Task: estimate the r²SCAN+rVV10//rev-vdW-DF2 result for the reaction Ru(Cp)* → Ru(cyclo[CCHCHCHCH])* + H* on Al/Ru-terminated RuAl(110) (remark: the same calculation in rev-vdW-DF2 missed its lab check; the slab's lower magnetic state isn't used).
Answer: reaction barrier measured from the adsorbed reactant 0.97 eV

Q: What does optB88-vdW//rev-vdW-DF2 give for the splitting of surface-bound Ti(CH3)Cl2 into surface-bound Ti(CH3)Cl and one chlorine adatom on the silicon/titanium-terminated (131) face of C54 TiSi2 (a-axis shortest, c-axis longest) (remark: the same calculation in rev-vdW-DF2 missed its lab check)?
A: The reaction barrier measured from the adsorbed reactant is 0.83 eV.

Task: estimate the RPBE//rev-vdW-DF2 result for Al(CH3)3Cl(ads) → Al(CH3)3(ads) + Cl(ads) on the Ru(0001) surface (remark: a bond is so stretched that an adsorbate may be little more than its pieces; only an estimate, as no saddle converged; the top lies below the separated reactants or products).
Answer: reaction barrier measured from the adsorbed reactant 0.27 eV

Q: What does rev-vdW-DF2 give for the reaction cyclo[C(CH3)(SiH)CHCHCHCH]* → (MeCp)* + SiH* on Si-terminated ZrSi2(021) (axes c < a < b) (remark: this method missed its lab check)?
A: The reaction barrier measured from the adsorbed reactant is 0.30 eV.

Task: estimate the RPBE//rev-vdW-DF2 result for the elementary step CH2CNH* → CH2CN* + H* at the Hf/N-terminated (100) surface of HfN.
Answer: reaction barrier measured from the adsorbed reactant 1.17 eV and energy of the activated complex relative to the reactant in the gas phase -0.61 eV

Q: What does RPBE//rev-vdW-DF2 give for the reaction Mo(CH2CHCH2)Cp(CO)2* → Mo(CH2CHCH2)(CO)2* + (Cp)* on Mo(321) precovered with 10.8 O per nm² (slab cell with a surface area of 1.67 nm²) (remark: an adsorbed state may be short-lived; it may split as it lands; the barrier may be far too high, as the path may not begin at the reactant's lowest pose; the layer rearranges into a higher form than its reference, and a lower one may exist; the path may rise further; only an estimate, as no saddle converged; the reactant is unbound in this method, so this means little)?
A: The reaction barrier measured from the adsorbed reactant is 3.20 eV.

Task: estimate the r²SCAN+rVV10//rev-vdW-DF2 result for the elementary step CHC(O)CC(CH)O* + * → CHC(O)CCO* + CH* on Ir(100) (remark: the same calculation in rev-vdW-DF2 missed its lab check).
Answer: reaction barrier measured from the adsorbed reactant 0.83 eV

Q: What does r²SCAN+rVV10//rev-vdW-DF2 give for NbF5* → NbF4* + F* on I-precovered, Si-terminated NbSi2(10-12) (5.2 I/nm²) (slab cell with a surface area of 1.53 nm²) (remark: the same calculation in rev-vdW-DF2 missed its lab check on clean surfaces' barriers; the saddle is mainly another motion than the bond's breaking)?
A: The reaction barrier measured from the adsorbed reactant is 0.43 eV.

Q: What does rev-vdW-DF2 give for the reaction Al(CH3CH(CH2)CH3)I2* → AlI2* + CH3CH(CH2)CH3* on Al/Cu-terminated θ-CuAl2(101) (remark: this method missed its lab check)?
A: The reaction barrier measured from the adsorbed reactant is 0.72 eV and the energy of the activated complex relative to the reactant in the gas phase is -1.22 eV.

Task: estimate the RPBE//rev-vdW-DF2 result for the reaction C2* → 2 C* on Al-terminated D023-ZrAl3(110).
Answer: reaction barrier measured from the adsorbed reactant 1.70 eV

Task: estimate the rev-vdW-DF2 result for the reaction Rh(CH2CHCHCH2)(Cp)* → Rh(CH2CHCHCH2)* + (Cp)* on Rh(100) (remark: this method missed its lab check; an adsorbate's ring lies on the surface, and has nearly left its metal; it probably has a faster way to split).
Answer: reaction barrier measured from the adsorbed reactant 0.68 eV

Task: estimate the RPBE//rev-vdW-DF2 result for the surface reaction Si3H8* → SiH3SiHSiH3* + H* over NiSi(111) (Ni/Si termination) at an acac coverage of 1.9 per nm² (1.54 nm² cell, acac: acetylacetonate) (remark: an adsorbed state may be short-lived; the reactant is unbound in this method, so this means little).
Answer: reaction barrier measured from the adsorbed reactant 0.41 eV